## α-quartz silicon(IV) oxide (P3<sub>2</sub>21, No. 154), Ir on the Si site (Ir<sub>Si</sub>), charge -1, spin 1, about C2 symmetry, nucleus: Ir with 4 O at 1.94 to 1.95 Å, part of the defect and with the most spin
PBEsol on HSE06 geometries results
remark: transition-metal guests' couplings missed their lab check; much of the isotropic part may be the PAW potential's error; the PAW potential made test molecules' isotropic parts too large; the orbital term is left out, and may be large; the isotropic part lacks core polarization
isotropic ¹⁹³Ir hyperfine coupling a: -42.0 MHz